According to DFT (r2SCAN), LaRu2B2 (Fddd, no. 70) has a formation energy of -0.59 eV/atom.
According to DFT (r2SCAN), Ba(SCN)Cl (P21/m) has a density of 3.26 g/cm³, an energy above competing phases of 80 meV/atom and a cohesive energy of 5.05 eV/atom.
At the DFT (r2SCAN) level, Mg3Zn12SiTe16 (I-4m2) shows a density of 5.06 g/cm³, an energy above competing phases of 71 meV/atom and a cohesive energy of 2.55 eV/atom.
At the r2SCAN+rVV10 level, ordered Cd0.25Zn0.75Se (Pmn21, no. 31) shows a shear modulus of 24 GPa and a Young's modulus of 64 GPa.
At the r2SCAN+rVV10 level, CaTe3 (Cmcm, no. 63) shows a density of 5.61 g/cm³, a cohesive energy of 3.23 eV/atom and a states at Fermi level of 0.667 per eV per atom.
According to r2SCAN+rVV10, for its lowest face, Ni3In (P63/mmc, no. 194) has a surface energy of 1.71 J/m² and a work function of 4.45 eV.
At the r2SCAN+rVV10 level, HfNi3(10-11) (R-3m, no. 166) (no spin) shows a surface energy of 2.88 J/m2.
At the DFT-PBEsol level, BiSc2O2 (I4/mmm, no. 139) shows a theoretical band gap of 0.00 eV.
At the r2SCAN, harmonic level, BaCu2Ga2 (I4/mmm) shows a lowest optical phonon at Γ (negative if imaginary) by r2SCAN of -41 cm⁻¹, a highest phonon at Γ without the LO shift by r2SCAN of 222 cm⁻¹, a lowest phonon among the waves that double the cell (negative if imaginary) by r2SCAN of -52 cm⁻¹, a most imaginary phonon (negative, or 0 if there is none) by r2SCAN of -52 cm⁻¹ and a top of the phonon spectrum by r2SCAN of 223 cm⁻¹.
At the DFT (r2SCAN) level, Fe5Ge2B (I4/mcm, no. 140) shows a volume of 11.3 Å³/atom.
According to r2SCAN+rVV10, KLi2PTe4 (I-42m) has a formation energy of -0.66 eV/atom.
At the r2SCAN+U, for its lowest face level, Tl3MnO4 (P63, no. 173) shows a surface energy of 0.15 J/m² and an ionisation energy of the face of 4.85 eV.
At the DFT (r2SCAN) level, FeGe2 (I4/mcm) shows a density of 7.77 g/cm³, an energy above competing phases of 130 meV/atom, a cohesive energy of 4.05 eV/atom and a states at Fermi level of 0.15 per eV per atom. Experimentally, it has a density of 7.7 g/cm³ (tetragonal).
At the DFT (r2SCAN) level, the (100) surface of CuCr2S4 (Fd-3m) shows a work function of 5.84 eV.
According to DFT (r2SCAN), the neutral point defect V_Fe in FePd2Cu (P4/mmm, no. 123) has a change of the net moment by a vacancy of -2.96 μB.
According to DFT (r2SCAN), MgB12C2 (Imma) has a formation energy of -0.19 eV/atom.
According to DFT (r2SCAN), Na2NiH4 (I4/mmm) has an elongation of the equilibrium shape of 1, a flatness of the equilibrium shape of 2.41, a share of the equilibrium shape on its main form of face of 53 %, a mean surface energy of the equilibrium shape of 0.35 J/m² and a formation energy of a 5 nm particle of -0.215 eV per atom.
According to G0W0@r2SCAN, RuGa2 (Fddd, no. 70) has a theoretical band gap by G0W0 of 0.56 eV. Experimentally, RuGa2 (Fddd) has an optical gap of 0.85 eV (300 K, direct).
According to DFT (r2SCAN), the (114) surface of GdNiGa3Ge (I4mm) has a surface energy of 1.12 J/m2.
At the DFT (r2SCAN) level, Ta4Ga2N (Pbam, no. 55) shows a magnetic moment of 0.00 μB/atom.
According to HSE06+D3, TlBrF (P4/mbm, no. 127) has a magnetic moment of 0.00 μB/atom.
According to DFT (r2SCAN), ZrTe5 (zirconium pentatelluride) (Cmcm, no. 63) (elements: metals) has an energy of the cheapest swap of two unlike atoms of 2.55 eV.
At the DFT (r2SCAN) level, CoNi3Ge8 (Pm-3m, no. 221) shows a magnetic moment of 0.00 μB/atom.
At the the study of adsorption in HSE06+D4 (starting from r2SCAN's structures) level, TiGeSi(113) (Fdd2, no. 43) (remark: on one of two sides that nearly tie) shows an adsorption energy of H by HSE06+D4 of -0.307 eV.